First-principles data

pristine Al(111), O atom (in Cl2MoO; bonded to Mo, and to Al of the surface) of the adsorbed product of the step MoO2Cl2 → MoOCl2* + O*, coverage 0.91 per nm²
functional: PBEsol ΔSCF on r2SCAN+rVV10 geometries
remark: its lab check passed, but had no case like this; the product may have lower forms
EB(O 1s) (EF = 0, calibrated to one experimental line): 530.51 eV

amorphous In-Ga-Zn oxide (In:Ga:Zn = 2:3:1), Zn atom (neighbours O at 1.90, 1.99, 2.00 and 2.11 Å; nearest metal Ga at 2.82 Å; 5.11 Å from the defect) at an O vacancy (charge +1; the missing O was bonded to 1 In, 1 Ga and 1 Zn; nearest metals In at 1.9 Å, Zn at 2.3 Å, Ga at 2.6 Å, In at 3.0 Å and In at 3.2 Å)
functional: HSE06 on r2SCAN geometries
remark: not checked against measurements; a learned potential made the glass; the isotropic part lacks core polarization; this form is never the stable one in HSE06
isotropic value of the ⁶⁷Zn hyperfine A tensor: 9.9 MHz
⁶⁷Zn hyperfine tensor eigenvalue closest to zero: 9.5 MHz
⁶⁷Zn hyperfine principal value (intermediate in magnitude): 9.6 MHz
principal ⁶⁷Zn HFCC (largest in magnitude): 10.6 MHz

a-SiO2 slab with 4.1 surface OH per nm², reaction Ru(tmm)(CO)3 → Ru(tmm)(CO)2* + CO (Ru(tmm)(CO)3 = tricarbonyl(trimethylenemethane)ruthenium) at a full inhibitor layer of HCOOH (bound by HCOOH + OH* → CHO2* + H2O; 4.1 per nm²), 1.45 nm² cell
functional: HSE06-D3(BJ)//r2SCAN+rVV10
remark: not checked against measurements; an unconfirmed saddle; one patch of a glass that a learned potential made; the slab has a lower form
transition-state level, with the zero of energy at the separated reactants: 1.27 eV
reaction barrier from the adsorbed state: 1.86 eV
ΔETS = ETS(with inhibitor) − ETS(without inhibitor), best site on each surface: 0.33 eV

low-density a-InGaZnO4 (ρ = 5.24 g/cm³), Ga atom (neighbours O at 1.82, 1.82 and 1.83 Å; H at 1.63 Å; nearest metal Zn at 2.66 Å; 1.63 Å from the defect) at interstitial H (charge -1; as H on metal; nearest metals Ga at 1.6 Å, Zn at 1.7 Å, In at 3.3 Å, Ga at 3.4 Å and In at 3.4 Å)
functional: LAK on r2SCAN geometries
remark: such values missed their lab check; a learned potential made the glass; usually not the lowest form at this charge; the sign means little, as η is near 1
⁷¹Ga quadrupole coupling constant (C_Q): -7.9 MHz
asymmetry ηQ of the quadrupole coupling tensor: 0.92